rSCAN gives CsNbO3 (space group R3m) (remark: doubtful) a reciprocal of the direction-averaged inverse hole effective mass of 2.439 m0.
optB86b-vdW gives FeVSb (space group P63/mmc, No. 194) a density of electronic states g(E) within roughly 0.2 eV on either side of the Fermi level of 1.422 states/eV per atom.
SCAN predicts that InBP2 (space group R3m, No. 160) has a computed direct gap E_g,dir of 0.529 eV.
HSE gives AlGaAu2O4 (space group Pnnm, No. 58) a computed direct gap E_g,dir of 1.528 eV.
SevenNet-0+D3(BJ) (machine-learned potential) predicts that ordered Zr0.5Ti0.5S3 (space group Pm, No. 6) has a volume of 18.9 Å3/atom.
TM gives TaTi3C (space group Pm-3m, No. 221) a ΔE_f of -0.28 eV atom⁻¹.
BLYP gives NiW (space group Pmma, No. 51) a density of electronic states g(E) within roughly 0.2 eV on either side of the Fermi level of 0.809 states/eV per atom and an average Fermi velocity of 3.607 10⁵ m/s.
GGA-PBEsol predicts that Cd2Ge2AsP2Sb (space group C2, No. 5) has a volume of 24.8 Å3/atom.